Computed values

r²SCAN predicts that MnNi12Ge3 in P4/mmm has an ω$_{p}$ of 2.36 eV, an rms band velocity at the Fermi level of 1.96 ×10⁵ m/s, a ρ·λ of 21.5 ×10⁻¹⁶ Ω m², a minimum plasma energy ħω_p of 1.98 eV, a plasma frequency along the direction where it is highest of 2.53 eV and a ρ × λ (best axis) of 19.2 ×10⁻¹⁶ Ω m². r²SCAN predicts that Ti8PdCu3 in P4/mmm has a spectral extent of optical hyperbolicity of 0.00 eV and an average interband contribution to Im(ε) in the 800–2500 nm range of 41. r2SCAN shifted to the HSE06 gap predicts that CaIrF$_{6}$ in R-3, No. 148 has a calculated excess of the optical onset over the energy gap of 0.10 eV, a direct-transition absorption onset at α = 10 × 10⁴ cm⁻¹ of 2.32 eV, a direct absorption coefficient at 589 nm of 0.00 per μm and an ideal solar cell efficiency η (thickness L = 0.5 μm, direct absorption) of 5.0 %. r²SCAN predicts that Ca$_{2}$CuAu$_{3}$Zn$_{4}$ in P-4m2, No. 115 has an imaginary part of the interband dielectric function at 3 eV of 4.8 and an imaginary part of the interband dielectric function at 5 eV of 5.3. r²SCAN gives Co2ZnIn5 in P42/m an average QTAIM charge of Co of -0.50 e, an average QTAIM charge of Zn of 0.02 e and an average QTAIM charge of In of 0.20 e. r2SCAN+U gives AcRhPuO$_{6}$ in P312, No. 149 an atomic volume of 15 A^3/atom. r²SCAN predicts that TaAgAu in P4/nmm has an unscreened free-carrier plasma energy ħω_p of 5.63 eV, a smallest eigenvalue of the unscreened plasma frequency tensor of 3.80 eV, a plasmonic quality factor −ε$_{1}$/ε$_{2}$ at 633 nm of 0.56, a solar absorptivity of the opaque material of 33 %, a T$_{vis}$ of a 10 nm film of 24 % and a spectral extent of optical hyperbolicity of 0.00 eV. r2SCAN+rVV10 gives PtTe$_{2}$I in C2/m, No. 12 a mean atoms-in-molecules (AIM) basin volume for Pt of 21.4 Å³, a mean atoms-in-molecules (AIM) basin volume for Te of 25.9 Å³ and a mean atoms-in-molecules (AIM) basin volume for I of 38.1 Å³. r2SCAN+rVV10 gives NpI2F in R3m a NN Np–F separation of 2.44 Å, a NN I–F separation of 3.27 Å and a NN Np–I separation of 3.28 Å. r²SCAN gives Zn$_{3}$GaAl$_{3}$ in P6$_{3}$/m, No. 176 a spectral extent of optical hyperbolicity of 0.00 eV and an average interband contribution to Im(ε) in the 800–2500 nm range of 90. r²SCAN predicts that Ba$_{2}$Ir$_{2}$In in C2/c, No. 15 has a reflectance at 450 nm of 45 %, a reflectance at 550 nm of 47 %, a reflectance at 633 nm of 49 % and a reflectance at 650 nm of 49 %. r2SCAN+U gives ZnCr$_{2}$GeO$_{6}$ in R3, No. 146 a magnetisation μ$_{0M}$ of 0.71 T. HSE06 gives Cs$_{2}$TbDyS$_{4}$ in P-3m1, No. 164 (remark: 4f levels left out) a calculated band gap of 3.1 eV. r2SCAN+rVV10 gives ordered CdTe$_{0.5}$Se$_{0.5}$ in I-42d, No. 122 a K/μ of 3.42, a compressional wave velocity of 3.42 km s⁻¹, a transverse wave speed c$_{T}$ of 1.57 km s⁻¹, a mean acoustic wave velocity of 1.77 km s⁻¹, a T$_{Debye}$ of 167 K and a minimum lattice thermal conductivity of 0.37 W/m-K. r²SCAN gives LaAl$_{3}$Ge$_{2}$ in P6$_{3}$/mmc, No. 194 a compression modulus of 74 GPa. HSE06 gives KLaI4 in P2/m a calculated band gap of 3.4 eV.